titanium aluminum carbide 312 MAX phase by DFT-PBEsol => density of states within about 0.4 eV of the Fermi level 0.321 states/eV per atom